First-principles data

Task: estimate the DFT-LDA result for a perovskite SrTiO3/CaTiO3 (110) superlattice (repeating sequence of 3 then 1 cation planes, unstressed cell) (remark: not checked against measurements).
Answer: ΔE vs. 0.75 SrTiO3 (perovskite) + 0.25 CaTiO3 (perovskite) 46.9 meV per formula unit